Simulation summary

* Cs2PdSb2 (space group P4/mmm, no. 123): r²SCAN density 4.70 g/cm³, energy above competing phases 143 meV/atom, cohesive energy 2.60 eV/atom
* Ba2BiCoO6 (space group C2, no. 5): r²SCAN+U volume 15.0 Å³/atom
* Cd2MnO4 (space group I41/amd, no. 141): r²SCAN+U density 6.45 g/cm³, energy above competing phases 261 meV/atom, states at Fermi level 0.05 per eV per atom
* Lu7Te8I5 (space group Cm): r²SCAN+D4 net magnetic moment 0.00 μB/atom
* Tl2SnCl6 (space group Fm-3m, no. 225): r²SCAN net magnetic moment 0.00 μB/atom
* BeMnF4 (space group I41/amd, no. 141), element: Mn: PBEsol+U+V (U and V by linear response) largest moment of an atom by PBEsol+U+V 4.30 μB
* GeAs2Te4 (space group R-3m, no. 166): r²SCAN+rVV10 energy above competing phases 27 meV/atom
* Ba2SbCl (space group R-3m, no. 166): r²SCAN+rVV10 net magnetic moment 0.00 μB/atom